DFT results

Q: What does DFT-PBEsol give for rhombohedral MgLa2SiSe6 [R-3]?
A: The ΔEf is -1.26 eV per atom.

Task: estimate the PET-OMAD-S (machine-learned potential) result for orthorhombic Cu4Zn3 [Immm].
Answer: frequency of the lowest Γ-point optical mode (negative values denote imaginary frequencies) 61.62 cm^-1

Task: estimate the DFT (LDA) result for rhombohedral Tl3TeO3F3 [R3].
Answer: ΔEf -1.53 eV per atom

Task: estimate the hybrid DFT (HSE06) result for orthorhombic NbCo6Si5 [Cmmm] (at 6 GPa).
Answer: density of states within about 0.4 eV of the Fermi energy 0.298 states/eV per atom